Calculated properties

| compound | symmetry | system | theory | remark | result |
|---|---|---|---|---|---|
| BaScAuTe3 | Cmcm | - | AK13 | - | direction-averaged hole mass mh (harmonic mean) 0.400 m_e |
| Be2S5Se2Zn5 | R3m, #160 | - | DFT-HSE06 | - | calculated E_gap 3.1 eV |
| MgRu4Ti3 | R-3m, #166 | +1% biaxial strain parallel to (0001) | PET-OMat-S (machine-learned potential) | - | ΔE vs. the undeformed cell 2.472 meV/atom; half-trace of the in-plane stress tensor (compression negative) 2.652 GPa |
| N2O | Pnma, #62 | - | DD-RSH-CAM | - | calculated lowest direct band-gap energy E_dir 11.42 eV |
| scheelite-type O4VY | - | +1.2% biaxial strain parallel to (100) | DFT-PBEsol | doubtful | conduction-band effective mass 2.91 m_e |
| Co4MgIn3 | P4/mmm | - | r²SCAN+rVV10 | - | ΔEf 0.2 eV per atom |
| BaRhRuSn2 | P4/nmm, #129 | - | MS-B86bl | - | volume per atom 23 Å3/atom |
| MoNb3W4 | I4/mmm, #139 | I4/mmm chemical order, 42% hetero-pairs | SCAN+rVV10 | doubtful: it includes the strain energy of another functional's geometry | energy relative to the ordered P4/mmm structure -2.430 meV/atom |
| O2S2Sr2Zr | I4/mmm, #139 | - | DFT-PBEsol | - | direction-averaged hole mass mh (harmonic mean) 0.484 m_e; modulus of rigidity (Hill average) 55.66 GPa; Young's modulus E in the Hill approximation 138.4 GPa; elastic modulus C11 221.4 GPa; elastic modulus C12 76.54 GPa |
| C6H3I3 | P2_12_12_1, #19 | - | r²SCAN+D3(BJ) | - | conduction-band effective mass 1.46 m_e |
| FeHfNiSi2 | Cccm, #66 | - | DFT-r2SCAN | - | calculated density 8.730 g/cm³; ⟨dNN⟩ 2.344 Å; lattice constant a 5.255 Å; cell parameter along the b axis 9.409 Å; cell parameter along the c axis 5.373 Å; ⟨d⟩ from the Fe site to its 4 NNs 2.211 Å |
| BeSeTeZn | Ima2, #46 | - | DFT-r2SCAN | - | conduction-band effective mass 0.23 m_e |
| Al2As3Na2 | P2_1/c, #14 | biaxially strained by +2.4% in the (010) plane, cell otherwise fixed | DFT-PBEsol | without LO-TO splitting | highest phonon wavenumber at q = 0 (without LO–TO splitting) 362 cm⁻¹ |
| Co2Pt2Rh3 | C2/m, #12 | - | PBEsol+DMFT | - | maximum PM-phase persistent d-shell moment 1.228 μB; largest instantaneous d-electron local moment 1.810 μB; effective mass enhancement 2.160 |
| Y2Ag | P-62m | - | vdW-DF-cx | - | near-Fermi-level density of states (DOS, window half-width ≈ 0.2 eV) 0.842 states/eV per atom |
| CdSeZr3 | Cmcm, #63 | - | TM | doubtful: it includes the strain energy of another functional's geometry | ΔEf -0.5 eV per atom |